formula & case & functional & remark & result \\
\hline
polar Pca2₁ phase of ZrO$_2$ with 12.5 cat.% In and compensating vacancies on 3.12% of O sites & at zero stress, single quasirandom Zr$_{28}$In$_4$O$_{62}$ supercell without domain walls, tensor axes: 1 long axis, 3 along P (P = 0 in fluorite) & r2SCAN & not checked against measurements & elastic constant C11 305 GPa; elastic constant C22 359 GPa; elastic constant C33 354 GPa; elastic constant C23 124 GPa; elastic constant C13 92 GPa; elastic constant C12 124 GPa \\
polar Pca2₁ phase of ZrO$_2$ with 9.38 cat.% Be and compensating vacancies on 4.69% of O sites & at zero stress, single quasirandom Zr$_{29}$Be$_3$O$_{61}$ supercell without domain walls, tensor axes: 1 long axis, 3 along P (P = 0 in fluorite) & r2SCAN & not checked against measurements; a more distorted form of the stress-free polar phase is lower & elastic constant C11 322 GPa; elastic constant C22 341 GPa; elastic constant C33 340 GPa; elastic constant C23 114 GPa; elastic constant C13 110 GPa; elastic constant C12 128 GPa \\
polar orthorhombic (Pca21) Hf0.5Zr0.5O2 with Sr on 3.12% of the cation sites and compensating vacancies on 1.56% of the O sites & (111) film at +3% biaxial strain, one quasi-random Zr16Hf15SrO63 cell, single domain, axis 1 the long one and 3 along the polarization as counted from fluorite & PBEsol & not checked against measurements & elastic constant C11 222 GPa; elastic constant C22 337 GPa; elastic constant C33 342 GPa; elastic constant C23 101 GPa; elastic constant C13 60 GPa; elastic constant C12 83 GPa \\
polar Pca2₁ phase of ZrO$_2$ with 3.12 cat.% Mg and compensating vacancies on 1.56% of O sites & ε$_{biax}$ = -1%, (111) film, one Zr$_{31}$MgO$_{63}$ SQS, monodomain, axes: 1 long, 3 along P (P = 0 in fluorite) & LDA & not checked against measurements & elastic constant C11 402 GPa; elastic constant C22 388 GPa; elastic constant C33 372 GPa; elastic constant C23 135 GPa; elastic constant C13 135 GPa; elastic constant C12 171 GPa \\
columnar-ordered Y-substituted wurtzite AlN (Y on 8.33% of cation sites, filled columns parallel to the c axis) & single-domain configuration, supercell of Al$_{44}$Y$_4$N$_{48}$, σ$_{ij}$ = 0 for all components & r2SCAN+rVV10 & not checked against measurements & elastic constant C11 361 GPa; elastic constant C12 143 GPa; elastic constant C13 109 GPa; elastic constant C33 356 GPa; elastic constant C44 108 GPa \\
(B, Y)-codoped w-AlN with B on 8.33% and Y on 8.33% of cation sites & zero stress, one Al$_{40}$B$_4$Y$_4$N$_{48}$ special quasirandom structure (SQS), single-domain & LDA & not checked against measurements & elastic constant C11 342 GPa; elastic constant C12 141 GPa; elastic constant C13 126 GPa; elastic constant C33 326 GPa; elastic constant C44 98 GPa \\
wurtzite GaN with Ca on 8.33% of the cation sites and Zr on 8.33% of the cation sites & stress-free, one quasi-random Ga40Ca4Zr4N48 cell, single domain & r2SCAN & not checked against measurements & elastic constant C11 294 GPa; elastic constant C12 129 GPa; elastic constant C13 106 GPa; elastic constant C33 294 GPa; elastic constant C44 79 GPa \\
Gd-doped wurtzite AlN with Gd on 16.7% of cation sites & zero stress, one Al$_{40}$Gd$_8$N$_{48}$ special quasirandom structure (SQS), single-domain & PBEsol & not checked against measurements & elastic constant C11 293 GPa; elastic constant C12 132 GPa; elastic constant C13 114 GPa; elastic constant C33 276 GPa; elastic constant C44 85 GPa \\
wurtzite AlN with Gd on 8.33% of the cation sites & (0001) film at +2% biaxial strain, one quasi-random Al44Gd4N48 cell, single domain & r2SCAN & not checked against measurements & elastic constant C11 324 GPa; elastic constant C12 112 GPa; elastic constant C13 107 GPa; elastic constant C33 290 GPa; elastic constant C44 115 GPa \\
Pca2_1 Hf$_{0.5}$Zr$_{0.5}$O$_2$:(La,Al) with 6.25% La and 6.25% Al on the cation sublattice and 3.12% charge-compensating V_O on the O sublattice & at zero stress, single quasirandom Hf$_{14}$Zr$_{14}$La$_2$Al$_2$O$_{62}$ supercell without domain walls, tensor axes: 1 long axis, 3 along P (P = 0 in fluorite) & LDA & not checked against measurements; the polar phase is strongly distorted & elastic constant C11 298 GPa; elastic constant C22 369 GPa; elastic constant C33 374 GPa; elastic constant C23 134 GPa; elastic constant C13 124 GPa; elastic constant C12 154 GPa \\
(Mg, Si)-codoped w-GaN with Mg on 16.7% and Si on 16.7% of cation sites & zero stress, one Ga$_{32}$Mg$_8$Si$_8$N$_{48}$ special quasirandom structure (SQS), single-domain & PBEsol & not checked against measurements & elastic constant C11 322 GPa; elastic constant C12 123 GPa; elastic constant C13 94 GPa; elastic constant C33 339 GPa; elastic constant C44 88 GPa \\
wurtzite ZnO with Cd on 41.7% of the cation sites & stress-free, one quasi-random Zn28Cd20O48 cell, single domain & HSE06 & not checked against measurements & elastic constant C11 174 GPa; elastic constant C12 108 GPa; elastic constant C13 97 GPa; elastic constant C33 169 GPa; elastic constant C44 32 GPa \\
Pca2_1 HfO$_2$:(Y,Sc) with 6.25% Y and 6.25% Sc on the cation sublattice and 3.12% charge-compensating V_O on the O sublattice & at zero stress, single quasirandom Hf$_{28}$Y$_2$Sc$_2$O$_{62}$ supercell without domain walls, tensor axes: 1 long axis, 3 along P (P = 0 in fluorite) & LDA & not checked against measurements & elastic constant C11 392 GPa; elastic constant C22 389 GPa; elastic constant C33 395 GPa; elastic constant C23 138 GPa; elastic constant C13 136 GPa; elastic constant C12 163 GPa \\
wurtzite GaN with Be on 8.33% of the cation sites and Ge on 8.33% of the cation sites & stress-free, one quasi-random Ga40Be4Ge4N48 cell, single domain & r2SCAN & not checked against measurements & elastic constant C11 365 GPa; elastic constant C12 128 GPa; elastic constant C13 92 GPa; elastic constant C33 393 GPa; elastic constant C44 100 GPa \\
(Zn, W)-codoped w-AlN with Zn on 6.25% and W on 2.08% of cation sites & zero stress, one Al$_{44}$Zn$_3$WN$_{48}$ special quasirandom structure (SQS), single-domain & PBEsol & not checked against measurements & elastic constant C11 360 GPa; elastic constant C12 135 GPa; elastic constant C13 107 GPa; elastic constant C33 322 GPa; elastic constant C44 103 GPa \\
wurtzite Al0.67Sc0.33N with Mg on 8.33% of the cation sites and Hf on 8.33% of the cation sites & stress-free, one quasi-random Al24Sc16Hf4Mg4N48 cell, single domain & r2SCAN & not checked against measurements & elastic constant C11 282 GPa; elastic constant C12 149 GPa; elastic constant C13 133 GPa; elastic constant C33 149 GPa; elastic constant C44 104 GPa \\
wurtzite Al0.75Sc0.25N with Lu on 12.5% of the cation sites & stress-free, one quasi-random Al30Sc12Lu6N48 cell, single domain & r2SCAN+rVV10 & not checked against measurements & elastic constant C11 291 GPa; elastic constant C12 151 GPa; elastic constant C13 132 GPa; elastic constant C33 200 GPa; elastic constant C44 101 GPa \\
Dy-doped wurtzite GaN with Dy on 25% of cation sites & zero stress, one Ga$_{36}$Dy$_{12}$N$_{48}$ special quasirandom structure (SQS), single-domain & r2SCAN & not checked against measurements & elastic constant C11 259 GPa; elastic constant C12 126 GPa; elastic constant C13 113 GPa; elastic constant C33 252 GPa; elastic constant C44 70 GPa \\
polar Pca2₁ phase of Hf$_{0.5}$Zr$_{0.5}$O$_2$ with 6.25 cat.% Y and compensating vacancies on 1.56% of O sites & ε$_{biax}$ = +2%, (111) film, one Hf$_{15}$Zr$_{15}$Y$_2$O$_{63}$ SQS, monodomain, axes: 1 long, 3 along P (P = 0 in fluorite) & r2SCAN & not checked against measurements & elastic constant C11 267 GPa; elastic constant C22 362 GPa; elastic constant C33 365 GPa; elastic constant C23 109 GPa; elastic constant C13 70 GPa; elastic constant C12 93 GPa \\
(Ca, Si)-codoped w-AlN with Ca on 4.17% and Si on 4.17% of cation sites & zero stress, one Al$_{44}$Ca$_2$Si$_2$N$_{48}$ special quasirandom structure (SQS), single-domain & r2SCAN & not checked against measurements & elastic constant C11 381 GPa; elastic constant C12 135 GPa; elastic constant C13 108 GPa; elastic constant C33 363 GPa; elastic constant C44 115 GPa \\
wurtzite Ga0.75Sc0.25N with Lu on 16.7% of the cation sites & stress-free, one quasi-random Ga28Sc12Lu8N48 cell, single domain & LDA & not checked against measurements & elastic constant C11 262 GPa; elastic constant C12 147 GPa; elastic constant C13 130 GPa; elastic constant C33 182 GPa; elastic constant C44 74 GPa \\
wurtzite-type Al$_{0.67}$Sc$_{0.33}$N containing O at 6.25% of anion sites and charge-balancing cation vacancies at 2.08% of cation sites & zero stress, one Al$_{31}$Sc$_{16}$N$_{45}$O$_3$ special quasirandom structure (SQS), single-domain & r2SCAN+rVV10 & not checked against measurements & elastic constant C11 298 GPa; elastic constant C12 147 GPa; elastic constant C13 124 GPa; elastic constant C33 204 GPa; elastic constant C44 99 GPa \\
polar orthorhombic (Pca21) ZrO2 with Ge on 3.12% of the cation sites and Ti on 3.12% of the cation sites & stress-free, one quasi-random Zr30GeTiO64 cell, single domain, axis 1 the long one and 3 along the polarization as counted from fluorite & PBEsol & not checked against measurements & elastic constant C11 302 GPa; elastic constant C22 355 GPa; elastic constant C33 358 GPa; elastic constant C23 117 GPa; elastic constant C13 88 GPa; elastic constant C12 112 GPa \\
(Ca, Ti)-codoped w-AlN with Ca on 16.7% and Ti on 16.7% of cation sites & (0001) film, -1% biaxial strain, one Al$_{32}$Ca$_8$Ti$_8$N$_{48}$ SQS, single-domain & PBEsol & not checked against measurements & elastic constant C11 280 GPa; elastic constant C12 138 GPa; elastic constant C13 116 GPa; elastic constant C33 242 GPa; elastic constant C44 74 GPa \\